DFT results

Calculations on 2H-MoSe₂ with r2SCAN+rVV10 yield an energy above hull (E_hull) of 6 meV atom⁻¹, a cohesive energy Ec of 4.55 eV/atom and a ρ of 6.72 g cm⁻³. In the lab, it shows a cohesive energy of 4.55 eV per atom (heats of formation) and a density of 6.9 g/cm³ (hexagonal, 298 K). Calculations on orthorhombic Zr₄NiN₂(1 3 0) (space group Cmcm, no. 63) (Ni termination above Zr) with DFT (r2SCAN) yield a work function φ of 3.58 eV. With r2SCAN+rVV10 with HSE06 band edges, we obtain for hydrogen at an interstitial site (Hᵢ) in monoclinic Sr₂ZnBiP (space group P2₁/m, no. 11) an E(0/+1) - E_VBM of 0.00 eV, an E_CBM - E(0/+1) of 0.83 eV, an E(-1/0) - E_VBM of 0.01 eV and an E_CBM - E(-1/0) of 0.83 eV. With r2SCAN+U, we obtain for the (11-23) surface of LaFe3(BO3)4 (space group R32) (ending in 2 O (out of 3 O) over B, half a plane of Fe, O, half a plane of O, Fe, half a plane of B, O (out of LaO), half a plane of O and 3 O, from the bulk band edges) an ionization potential of 6.96 eV. Calculations on antisite nitrogen on the silicon sublattice (N_Si) in orthorhombic ZnSiN₂ (space group Pna2₁, no. 33) with r2SCAN with HSE06 band edges yield an E(0/+1) - E_VBM of 2.16 eV, an E_CBM - E(0/+1) of 2.69 eV, an E(-1/0) - E_VBM of 3.24 eV, an E_CBM - E(-1/0) of 1.61 eV, an E(-2/-1) - E_VBM of 3.90 eV and an E_CBM - E(-2/-1) of 0.95 eV. With hybrid DFT (HSE06), we obtain for antisite magnesium on the zinc sublattice (Mg_Zn) in tetragonal Mg₂ZnN₂ (space group I4/mmm, no. 139) (remark: further charges may be stable) an E(0/+2) - E_VBM of 0.43 eV and an E_CBM - E(0/+2) of 0.90 eV. With hybrid DFT (HSE06), we obtain for O vacancy in Bi6SeO12 (space group R-3) (site 18f at 0.04 0.16 0.89) (remark: further charges may be stable) an E(0/+2) - E_VBM of 1.26 eV and an E_CBM - E(0/+2) of 1.77 eV. Calculations on hydrogen at an interstitial site (Hᵢ) in tetragonal Mg₄CdS₅ (space group I-4m2, no. 119) with r2SCAN with HSE06 band edges yield an E(-1/+1) - E_VBM of 2.26 eV and an E_CBM - E(-1/+1) of 1.48 eV. With r2SCAN+rVV10, we obtain for monoclinic C₅H₁₀CuO₆(1 0 0) (space group P2₁, no. 4) (H (out of CuH₂) termination above O (out of CO), H (out of HO), O (out of HO), HO, C (out of CO), O, H, CuH (out of CuH₂) and H) a Δz of surface H (positive away from the slab center) of -0.79 Å. Calculations on a configurationally random alloy of Co₂Fe₀.₇₅Zr₀.₂₅Al (space group Fm-3m, no. 225) with DFT (r2SCAN) yield a ⟨dNN(Co–Fe)⟩ of 2.48 Å and a ⟨dNN(Co–Zr)⟩ of 2.56 Å. With hybrid DFT (HSE06), we obtain for the (001) surface of RbSb2(PO4)(SO4)2 (space group P-1) (ending in half a plane of O over S, 2 O, half a plane of O and Rb, from the bulk band edges) an ionization potential of 8.96 eV. Calculations on rhombohedral Cr₃TiTe₈ (space group R-3m, no. 166) with r2SCAN+rVV10 yield a μ_0M_s of 0.27 T and a degree of spin polarisation at the Fermi energy of 32 %. With r2SCAN+rVV10 with HSE06 band edges, we obtain for an antimony vacancy (V_Sb) in orthorhombic InAl₄Sb₅ (space group Imm2, no. 44) (site multiplicity 2, Wyckoff letter b, coordinates 0, 0.5, 0.22) (remark: further charges may be stable) an emission linewidth at 300 K for electron capture by the +1 charge state of 0.27 eV. With DFT (r2SCAN), we obtain for hexagonal LaPt₂In(10-10) (space group P6₃/mmc, no. 194) (a half layer of In termination above LaPt₂) a work function φ of 3.68 eV. Calculations on orthorhombic RbBaPS₄(1 0 0) (space group Pnma, no. 62) (RbS₂ termination above Ba) with r2SCAN+rVV10 yield an azimuthally averaged tensile surface stress of 0.2 N/m. Calculations on copper at an interstitial site (Cuᵢ) in barite-type SrSO₄ with r2SCAN with HSE06 band edges (remark: further charges may be stable) yield a no-phonon line energy for electron trapping by the defect in charge state +2 of 6.39 eV, a relaxation energy for electron capture in charge state +2 of 1.86 eV, a mean energy of the phonons coupled to electron capture by a center of charge +2 of 63 meV, a S (Huang–Rhys, lower bound) for e⁻ capture at q = +2 of 29.4, a configuration-coordinate crossing-point barrier for electron capture by the +2 charge state of 2.77 eV and an emission peak energy for radiative electron capture in charge state +2 of 4.53 eV.